When scission of surface-bound (CH3)2NNH2 into surface-bound N(CH3)2 and NH2 on Mo(110) predosed with O to 10.7 atoms/nm² (1.12 nm² of surface per periodic cell) is calculated with rev-vdW-DF2 (remark: the layer has a lower arrangement that the search missed), the N-N distance in the transition state (breaking bond) is 1.99 Å, the magnitude of the transition state's imaginary frequency (rigid slab) is 367 cm-1, the net Bader charge on the adsorbate in the transition state is -0.12 e and the zero-point correction to the forward barrier is -0.15 eV.